{"formula": "ordered PbS0.25Se0.75", "sg": "#65", "xc": "LDA", "heat of formation [eV/atom]": -0.5}
{"formula": "PbNa2Ge2Te4", "sg": "#12", "xc": "r²SCAN", "heat of formation [eV/atom]": -0.5}
{"formula": "AgBGeSe4", "sg": "#82", "xc": "HSE06", "heat of formation [eV/atom]": -0.3}
{"formula": "GaLiSTe", "sg": "#156", "xc": "PET-OMAD-S (machine-learned potential)", "remark": "doubtful: it includes the strain energy of another functional's geometry", "heat of formation [eV/atom]": -0.4}
{"formula": "RuMnSc10", "sg": "#2", "xc": "MACE-MPA-0 (machine-learned potential)", "heat of formation [eV/atom]": -0.1}
{"formula": "Co10RhRu5", "sg": "#21", "xc": "optPBE-vdW", "remark": "doubtful: it includes the strain energy of another functional's geometry", "heat of formation [eV/atom]": 0.2}
{"formula": "Ag3LiSc4", "sg": "#123", "xc": "AM05", "remark": "doubtful: it includes the strain energy of another functional's geometry", "heat of formation [eV/atom]": -0.2}
{"formula": "In3B2As5", "sg": "#44", "xc": "HSE06", "heat of formation [eV/atom]": 0.0}
{"formula": "NiSiS", "sg": "#29", "xc": "MS-B86bl", "heat of formation [eV/atom]": -0.3}
{"formula": "ordered Rb1.5Na0.5AuP", "sg": "#6", "xc": "PET-MAD-S 1.6 (machine-learned potential)", "heat of formation [eV/atom]": -0.5}
{"formula": "W2ZrTaC4", "sg": "#10", "xc": "AM05", "remark": "doubtful: it includes the strain energy of another functional's geometry", "heat of formation [eV/atom]": -0.3}
{"formula": "AuScPbSe3", "sg": "#11", "xc": "PET-OMAD-S (machine-learned potential)", "remark": "doubtful: it relaxed to a cell whose proportions differ from the given one's by over 8%", "heat of formation [eV/atom]": -0.9}
{"formula": "TiRhAgSn", "sg": "F-43m", "xc": "MS1", "heat of formation [eV/atom]": -0.4}
{"formula": "V2ZrN", "sg": "#129", "xc": "HSE06", "heat of formation [eV/atom]": -1.0}
{"formula": "BAl2P2As", "sg": "P3m1", "xc": "r2SCAN-L", "heat of formation [eV/atom]": -0.4}
{"formula": "Ag3Ta", "sg": "#225", "xc": "RPA@r2SCAN", "heat of formation [eV/atom]": 0.5}
{"formula": "InPd2Pt", "sg": "#123", "xc": "RPA@r2SCAN", "heat of formation [eV/atom]": -0.5}
{"formula": "ordered MnS0.5Te0.5", "sg": "#26", "xc": "MACE-MPA-0 (machine-learned potential)", "heat of formation [eV/atom]": -0.3}
{"formula": "SnNi4Nd", "sg": "#65", "xc": "r²SCAN", "remark": "doubtful: it includes the strain energy of another functional's geometry", "heat of formation [eV/atom]": -0.3}
{"formula": "Ni2Pt2W", "sg": "#12", "xc": "MACE-MPA-0 (machine-learned potential)", "heat of formation [eV/atom]": -0.2}
{"formula": "A15 PtV3", "sg": "#223", "xc": "GGA-PBEsol", "heat of formation [eV/atom]": -0.5}
{"formula": "Mn2IrZn2PtAl2", "sg": "P-4m2", "xc": "LDA", "remark": "doubtful: it includes the strain energy of another functional's geometry", "heat of formation [eV/atom]": -0.3}
{"formula": "TaSi7C3Ge5", "sg": "#160", "xc": "GGA-PBEsol", "heat of formation [eV/atom]": 0.3}
{"formula": "InB2", "sg": "P6/mmm", "xc": "RPA@r2SCAN", "heat of formation [eV/atom]": 0.5}
{"formula": "Al5Co4W", "sg": "#123", "xc": "AM05", "remark": "doubtful: it includes the strain energy of another functional's geometry", "heat of formation [eV/atom]": -0.5}
{"formula": "La5SeP4", "sg": "#166", "xc": "r2SCAN+rVV10", "heat of formation [eV/atom]": -2.0}
{"formula": "ordered GeS0.625Se0.125Te0.25", "sg": "#10", "xc": "GGA-PBEsol", "heat of formation [eV/atom]": -0.2}
{"formula": "Pd3CoFe4B4", "sg": "#38", "xc": "r²SCAN", "heat of formation [eV/atom]": -0.1}
{"formula": "Ti4N5", "sg": "#12", "xc": "HSE06", "heat of formation [eV/atom]": -1.6}
{"formula": "AuPdHf", "sg": "#107", "xc": "HSE06", "heat of formation [eV/atom]": -0.9}
{"formula": "Cd6Se5S", "sg": "#189", "xc": "MACE-MPA-0 (machine-learned potential)", "heat of formation [eV/atom]": -0.5}
{"formula": "PbCdMg3SeTe4", "sg": "#8", "xc": "MACE-MPA-0 (machine-learned potential)", "heat of formation [eV/atom]": -0.7}